Calculated properties

Calculations on Cd(Ca) in B1 calcia (1 of 16 replaced) with LDA (remark: doubtful: it includes the strain energy of another functional's geometry) yield a substitution energy of 4.04 eV.
Calculations on neutral V(C) (site 3 of 3) in Sn3Si4C3 (#1) (supercell of 30 atoms) with PBEsol yield a density of states within about 0.4 eV of the Fermi level of 0.263 states/eV per atom.
With PET-MAD-S 1.6 (machine-learned potential), we obtain for γ-cuprous iodide(110) (d_slab = 12.6 Å) a surface energy of 0.15 J/m².
Calculations on Cu2HPS4 (#1) with HSE12s yield a computed band gap of 2.56 eV.
With rev-vdW-DF2, we obtain for a neutral Ba vacancy (next to 10 Ba and 2 Ca) in Ba7Ca (Fm-3m) (32-atom cell, Ba-rich) a formation energy of 1.09 eV.
Calculations on Cs2MoOBr5 (I4mm) with HISS yield a largest spin moment on one atom of 0.506 μB.
Calculations on a 2D slab of GaCl (gallium(I) chloride) (#12) (2-layer-thick film) with LDA yield an electron affinity of 4.34 eV.
Calculations on the (101) surface of Zr5Mo (P4/mmm) (6.4 Å film) with SOGGA (remark: doubtful: it includes the strain energy of another functional's geometry) yield a surface energy of 2.03 J/m².
With DD-r²SCANH, we obtain for neutral V(K) in AgKCsSb (#40) (supercell of 32 atoms) a computed widest gap near the Fermi level of 1.447 eV and a largest spin moment on one atom of 0.212 μB.
Calculations on a thin (11-20)-oriented layer of SrGeF (thickness: approx. 8 Å, indexing: ordered cell, substitution: Sn for outermost Ge) with HSEsol yield a computed band gap of 0.56 eV.
Calculations on alpha-nickel(II) molybdate (#12) with PBEsol+DMFT yield a largest lasting moment of a d shell in the paramagnet of 1.832 μB and a largest instantaneous moment of a d shell of 1.886 μB.
With LDA, we obtain for Sc(Bi) in rhombohedral bismuth triselenide (#166) (1 of 14 replaced) (remark: doubtful: it includes the strain energy of another functional's geometry) a substitution energy of -3.12 eV.
With r2SCAN, we obtain for neutral V(K) (4-fold site) in BeK4As2 (#166) (supercell of 49 atoms) a computed widest gap near the Fermi level of 1.312 eV and a computed gap between filled and empty levels of 0.000 eV.
Calculations on Cs2UI2Br4 (I4/mmm) with HSE06 (remark: doubtful: it includes the strain energy of another functional's geometry) yield a formation energy of -1.78 eV per atom.
With vdW-DF-C09, we obtain for Ni(Cu) in CuPdF6 (#148) (1 of 4 replaced) (remark: doubtful: it includes the strain energy of another functional's geometry) a substitution energy of -1.06 eV.
Calculations on Al2AgAu2Mg(10-10) (#164) (d_slab = 7.8 Å) with N12 yield a density of states within about 0.2 eV of the Fermi level of 0.257 states/eV per atom.